single-layer SnS-type Sn2STe with upper Sn/S and lower Sn/Te atoms, without the polar distortion, lattice held at that of the polar form / HSE06 on r2SCAN+rVV10 geometries (remark: not checked against measurements) / energy relative to the polar form 261.30 meV per 4-atom cell
an SnS-type monolayer of PbGeS2 (Ge and S above, Pb and S below), in a form with no polar shift, on the polar form's lattice / r²SCAN (remark: not checked against measurements) / energy relative to the polar form 344.02 meV per 4-atom cell